Computed values

## Mo(110), with half a layer of O in threefold hollows (2×1), reaction BuSH → SBu* + H* (by S-H scission, on the surface's metal atoms; BuSH = butanethiol), 1.12 nm² cell
r2SCAN+rVV10 results
dTS(S–H) of the bond cleaved in the reaction: 1.52 Å
lower limit on the imaginary-mode wavenumber at the TS: 710 cm^-1
zero-point energy correction to the transition-state energy relative to the separated reactants: -0.08 eV